Computed values

With DFT-PBEsol, we obtain for Sc₄SiTe₃ (I4/mmm, tetragonal) an elastic constant C33 of 142.0 GPa, an elastic constant C44 of 26.19 GPa, a Poisson's ratio (Hill average) of 0.263, a longitudinal speed of sound in a polycrystal of 4.891 km/s, a transverse speed of sound in a polycrystal of 2.776 km/s and an elastic Debye temperature of 321.4 K.
Calculations on BiAgF₄ (P4/mmm, tetragonal) with DFT-PBEsol yield an elastic constant C33 of 104.0 GPa, an elastic constant C44 of 14.24 GPa, a Poisson's ratio (Hill average) of 0.366, a longitudinal speed of sound in a polycrystal of 3.922 km/s, a transverse speed of sound in a polycrystal of 1.805 km/s and an elastic Debye temperature of 245.4 K.
With DFT-PBEsol, we obtain for Mn₂Ti₃Zr (P4/mmm, tetragonal) an elastic constant C33 of 201.5 GPa, an elastic constant C44 of 25.83 GPa, a Poisson's ratio (Hill average) of 0.366, a longitudinal speed of sound in a polycrystal of 5.622 km/s, a transverse speed of sound in a polycrystal of 2.586 km/s and an elastic Debye temperature of 352.4 K.
Calculations on YCa₈ (I4/mmm, tetragonal) with DFT-PBEsol yield an elastic constant C33 of 24.81 GPa, an elastic constant C44 of 14.25 GPa, a Poisson's ratio (Hill average) of 0.310, a longitudinal speed of sound in a polycrystal of 4.024 km/s, a transverse speed of sound in a polycrystal of 2.112 km/s and an elastic Debye temperature of 206.8 K.
Calculations on MgBa₂S₂I₂ (I4/mmm, tetragonal) with DFT-r2SCAN yield an elastic constant C33 of 47.72 GPa, an elastic constant C44 of 14.38 GPa, a Poisson's ratio (Hill average) of 0.258, a longitudinal speed of sound in a polycrystal of 3.639 km/s, a transverse speed of sound in a polycrystal of 2.079 km/s and an elastic Debye temperature of 216.5 K.
With DFT-r2SCAN, we obtain for CrTaP (P6̄2m, hexagonal) an elastic constant C33 of 330.7 GPa, an elastic constant C44 of 169.8 GPa, a largest spin moment on one atom of 0.000 μB, a Poisson's ratio (Hill average) of 0.339, a longitudinal speed of sound in a polycrystal of 6.040 km/s and a transverse speed of sound in a polycrystal of 2.981 km/s.
Calculations on CoRuScP₂ (I4̄m2, tetragonal) with DFT-PBEsol yield an elastic constant C33 of 350.6 GPa, an elastic constant C44 of 82.54 GPa, a Poisson's ratio (Hill average) of 0.286, a longitudinal speed of sound in a polycrystal of 7.086 km/s, a transverse speed of sound in a polycrystal of 3.881 km/s and an elastic Debye temperature of 542.3 K.
With DFT-PBEsol, we obtain for Al₃ZnRu₂ (P4/mmm, tetragonal) an elastic constant C33 of 276.2 GPa, an elastic constant C44 of 107.9 GPa, a Poisson's ratio (Hill average) of 0.262, a longitudinal speed of sound in a polycrystal of 6.466 km/s, a transverse speed of sound in a polycrystal of 3.673 km/s and an elastic Debye temperature of 509.6 K.
With DFT-PBEsol, we obtain for GaIn₂P₂As (P3̄m1, trigonal) an elastic constant C33 of 117.9 GPa, an elastic constant C44 of 50.65 GPa, a Poisson's ratio (Hill average) of 0.326, a longitudinal speed of sound in a polycrystal of 4.553 km/s, a transverse speed of sound in a polycrystal of 2.312 km/s and an elastic Debye temperature of 285.4 K.
Calculations on Zn₄CaSi₃ (P4/mmm, tetragonal) with DFT (LDA) yield an elastic constant C33 of 124.2 GPa, an elastic constant C44 of 43.15 GPa and a Poisson's ratio (Hill average) of 0.350.
Calculations on GaRh₂Ir₄Mo (P4/mmm, tetragonal) with DFT-HSE06 yield an elastic constant C33 of 514.9 GPa, an elastic constant C44 of 242.5 GPa, a highest zone-centre vibration of the computed cell of 223.7 cm⁻¹, an energy of mixing from MoRh6Ga and MoIr6Ga in the P4/mmm structure of -11.23 meV/atom, a Poisson's ratio (Hill average) of 0.258 and a longitudinal speed of sound in a polycrystal of 5.799 km/s.
Calculations on FeCaC (P4/nmm, tetragonal) with DFT-PBEsol yield an elastic constant C33 of 91.26 GPa, an elastic constant C44 of 19.07 GPa, a Poisson's ratio (Hill average) of 0.225, a longitudinal speed of sound in a polycrystal of 5.788 km/s, a transverse speed of sound in a polycrystal of 3.446 km/s and an elastic Debye temperature of 454.7 K.